With r2SCAN, we obtain for a (110)-oriented surface of Fe3Al2Si4 [Cmcm, No. 63] (without spin polarization) a work function of 4.68 eV.